DFT results

1. tetragonal MgCdS2 in I-42d: HSE06 hybrid DFT mean atomic volume 24 Å3/atom
2. tetragonal Fe8Pd2CoMn in I4mm: MACE-MPA-0 (machine-learned potential) minimum optical phonon frequency ω_min at the Γ point (imaginary modes negative) 104.2 cm⁻¹
3. tetragonal Na2H4InO4Cl in P4/nmm: GAM formation enthalpy -1.3 eV atom⁻¹
4. orthorhombic SnTi3, shear strain of +3.38% between the [100] and [010] directions: DFT (PBEsol) electronic density of states near the Fermi level (within about 0.2 eV) 1.008 states/eV per atom, E(ε) − E(0) 2.353 meV atom⁻¹, σ_shear 1.194 GPa
5. triclinic NbTa3O10 in P1: G0W0+BSE E_b^exc of the direct-exciton ground state 0.474 eV, E_opt (first bright exciton) 4.060 eV, RI at 589 nm (incl. excitons) 2.472
6. Al6NP4As in P3m1: HSEsol calculated E_g 1.0 eV
7. K2MgCl2I2 in I4/mmm, at 2 GPa: r2SCAN meta-GGA onset of the high-absorption region (α ≥ 10/μm) 5.863 eV, 589 nm reflectivity 9.093 %, optical constant n at 589 nm 1.863, extinction coefficient k at 589 nm 0.000, optical constant n at 193 nm 2.782, extinction coefficient k at 193 nm 0.381
8. monoclinic OsAsP in P2/m: HSE06 hybrid DFT ρ 10.47 g/cm³, avg. NN distance r_NN 2.370 Å, lattice parameter a 5.245 Å, unit-cell edge length b 2.964 Å, c 6.048 Å, conventional unit-cell parameter β 91.78 deg